Computed values

crystal & symmetry & functional & remark & average electron effective mass [m₀] \\
\hline
Cs2PdSe2 & Pbam & vdW-DF3-opt1 & - & 0.72 \\
Tl$_{2}$PbI$_{4}$ & C2/m, no. 12 & SCAN+rVV10 & - & 0.38 \\
Cd$_{2}$V$_{2}$O$_{7}$ & C2/m, no. 12 & MVS & - & 1.60 \\
SrPb2V2O8 & R-3m & r2SCAN & - & 1.17 \\
SrCuTaS$_{4}$ & P2$_{1}$/m, no. 11 & PBEsol & - & 1.16 \\
Li$_{3}$WO$_{3}$F$_{3}$ & R3, no. 146 & LDA & doubtful & 5.96 \\
RbBeCl$_{3}$ & Cmc2$_{1}$, no. 36 & PBEsol & - & 0.44 \\
Li$_{2}$SnS$_{2}$O & P1, no. 1 & PBEsol & - & 0.39 \\